Simulation summary

gas-phase reaction B(NMe2)(OH)2 → B(OH)2 + NMe2 by PBE0-D3(BJ) => initial-state B-N bond length for the ligand that is lost 1.414 Å, overall Wiberg-Mayer bond order between the leaving ligand and the rest of the complex 1.14, relaxed bond force constant k_relaxed for the bond that dissociates 601 N/m, QTAIM charge of the leaving ligand in the reactant -0.73 e, De (frozen fragment geometries) 498 kJ/mol
the gas-phase reaction BCl2(NSi2H6) → BCl2 + NSi2H6, NSi2H6: disilylamido by PBE0-D3(BJ) => initial-state B-N bond length for the ligand that is lost 1.401 Å, overall Wiberg-Mayer bond order between the leaving ligand and the rest of the complex 1.27, relaxed bond force constant k_relaxed for the bond that dissociates 593 N/m, QTAIM charge of the leaving ligand in the reactant -0.71 e, De (frozen fragment geometries) 588 kJ/mol
gas-phase reaction BF3(NH2Me) → BF3 + MeNH2 by PBE0-D3(BJ) => initial-state B-N bond length for the ligand that is lost 1.655 Å, overall Wiberg-Mayer bond order between the leaving ligand and the rest of the complex 0.61, relaxed bond force constant k_relaxed for the bond that dissociates 167 N/m, QTAIM charge of the leaving ligand in the reactant 0.12 e, De (frozen fragment geometries) 227 kJ/mol
gas-phase reaction BCl2(NH2) → BCl2 + NH2 by PBE0-D3(BJ) => initial-state B-N bond length for the ligand that is lost 1.384 Å, overall Wiberg-Mayer bond order between the leaving ligand and the rest of the complex 1.33, relaxed bond force constant k_relaxed for the bond that dissociates 688 N/m, QTAIM charge of the leaving ligand in the reactant -0.70 e, De (frozen fragment geometries) 588 kJ/mol